Simulation summary

Compound & Symmetry & System & Functional & Remark & Result \\
\hline
bismuth iron oxide Bi2FeO6 & P-3 & - & r2SCAN+U & - & bulk modulus B 144 GPa \\
lanthanum platinum oxide La2PtO5 & P4_2/m & - & r2SCAN & - & heat of formation -2.58 eV per atom \\
MgZn4Te4Se & R3m & - & HSE06+D3 & - & computed band-gap energy 2.44 eV \\
sodium niobium oxide NaNbO3 & Cmcm & - & r2SCAN & - & elastic shear modulus 60 GPa; Young's modulus of elasticity 151 GPa \\
β-Mo2ZrO8 & - & (001) slab & r2SCAN & - & surface energy σ 0.56 J m⁻² \\
Sn3SiO5 & Pmc2_1 & - & r2SCAN+rVV10 & - & crystallographic density Dx 5.65 g/cc; energy relative to competing phases 53 meV/atom; cohesive energy of the solid 5.22 eV per atom \\
Co4Ni3B3 & P63mc & - & r2SCAN & the magnetic order is undecided & net magnetic moment μ 0.00 Bohr magnetons per atom \\
thulium lutetium osmium telluride Tm4LuOsTe4 & Cm & - & r2SCAN+rVV10 & 4f moments left out; the magnetic order is undecided & maximum on-site magnetic moment 0.05 μ_B; magnetization 0.04 T; absolute value of the spin polarization at EF 25 % \\
Cr9Cd3TeS15 & Pm & (010) slab & r2SCAN & may be polar & surface energy σ 0.87 J m⁻² \\
nickel aluminum germanide NiAl4Ge4 & P-3m1 & - & the learned potential PET-OMATPES, at its own relaxed structure and not DFT's & - & MLIP-relaxed volume 19.54 A^3/atom; formation energy from a machine learning potential at its own optimized geometries -0.130 eV per atom; ΔE_MLIP vs. competing phases (all phases MLIP-relaxed) 46 meV/atom \\
scandium cobalt germanide ScCo3Ge3 & C2/m & - & r2SCAN & - & crystallographic density Dx 7.69 g/cc; cohesive energy of the solid 4.57 eV per atom; Fermi-level density of states 0.324 per eV per atom \\
copper iron tungsten sulfide Cu2Fe2WS5 & P-1 & - & r2SCAN+rVV10 & - & maximum on-site magnetic moment 3.24 μ_B; magnetization 0.01 T; absolute value of the spin polarization at EF 38 %; energy of the lowest non-ferromagnetic order relative to the ferromagnetic state -296 meV per magnetic atom \\
Mn3GeB & Pm-3m & (110) slab & r2SCAN & perhaps lowered by a distortion & surface energy σ 1.33 J m⁻² \\
Hf-Nb-Fe compound Hf2NbFe & P-3m1 & - & r2SCAN & the magnetic order is undecided & maximum on-site magnetic moment 2.55 μ_B \\
W-Ru-Ir-Pt compound WRuIr2Pt & C2/m & - & r2SCAN & - & crystallographic density Dx 19.82 g/cc; energy relative to competing phases 21 meV/atom; cohesive energy of the solid 7.12 eV per atom; Fermi-level density of states 0.63 per eV per atom \\
barium manganese selenide BaMn3Se4 & Ama2 & - & r2SCAN & - & heat of formation -1.28 eV per atom \\
BaSn2Sb2 & P63/mmc & - & r2SCAN+rVV10 & - & elastic shear modulus 25 GPa; Young's modulus of elasticity 62 GPa \\
silver vanadium oxide Ag3VO4 & Pnma & - & HSEsol & - & net magnetic moment μ 0.00 Bohr magnetons per atom \\
lithium nickel cobalt oxide LiNi5CoO8 & Immm & - & r2SCAN+U & - & bulk modulus B 175 GPa \\
Co3TiS5 & P-3m1 & - & r2SCAN+rVV10 & the magnetic order is undecided & maximum on-site magnetic moment 2.10 μ_B; magnetization 0.05 T; absolute value of the spin polarization at EF 47 %; energy of the lowest non-ferromagnetic order relative to the ferromagnetic state -12 meV per magnetic atom \\
ruthenium vanadium oxide Ru2VO6 & P2_1 & - & r2SCAN+U & - & volume per atom 10.2 A^3/atom \\
Ti-Mo-Cr compound Ti2MoCr & C2/m & - & r2SCAN & - & volume per atom 15.7 A^3/atom \\
Ca4MgAgSi2 & I4/mcm & - & r2SCAN & - & computed band-gap energy 0.00 eV \\
strontium calcium indium nitride SrCa2In2N4 & P-3m1 & - & r2SCAN & - & crystallographic density Dx 4.85 g/cc; energy relative to competing phases 186 meV/atom; cohesive energy of the solid 3.86 eV per atom; Fermi-level density of states 0.03 per eV per atom \\
In2GeS5 & Fddd & - & r2SCAN+rVV10 & - & net magnetic moment μ 0.00 Bohr magnetons per atom \\
thallium palladium titanium oxide TlPd2TiO5 & P-3m1 & - & r2SCAN & - & net magnetic moment μ 0.00 Bohr magnetons per atom \\
lanthanum hafnium arsenide LaHf3As4 & P6_3/mmc & - & PET-MAD, harmonic, on a structure that the potential relaxed and DFT didn't & - & MLIP-predicted lowest ω_opt(Γ) (< 0 if imaginary) 19 1/cm; ML-potential frequency of the top Gamma-point phonon excluding the LO shift 237 1/cm; minimum phonon frequency over cell-doubling q-points with a machine-learned interatomic potential (negative values denote imaginary frequencies) 10 1/cm; largest imaginary phonon frequency from a machine-learning potential (given as negative, 0 if none) 0 1/cm; phonon ω_max (MLIP) 237 1/cm; mean phonon frequency ⟨ω⟩ (MLIP) 141 1/cm \\
BiNbSe4 & P3 & - & r2SCAN+rVV10 & the magnetic order is undecided & absolute value of the spin polarization at EF 62 % \\
GaInMn6Zr2Hf2 & P-3m1 & - & r2SCAN & - & volume per atom 17.5 A^3/atom \\
Ti2LiNaH2F12 & C2/c & - & HSE06 & - & computed minimum direct band gap 6.88 eV \\
Ca2MoCu & Pmc21 & - & r2SCAN & - & volume per atom 27.9 A^3/atom \\
nickel indium phosphide Ni3InP5 & P2/m & - & r2SCAN+rVV10 & - & heat of formation -0.34 eV per atom \\